[PBEsol] cadmium calcium oxide CdCaO2 in P-4m2: E_form = -1.96 eV per atom